triclinic NbHfTa₂C₂ (space group P1̄, triclinic) by HSE06 hybrid DFT → formation energy referenced to the C2/m phases of TaNbC and TaHfC -2.109 meV/atom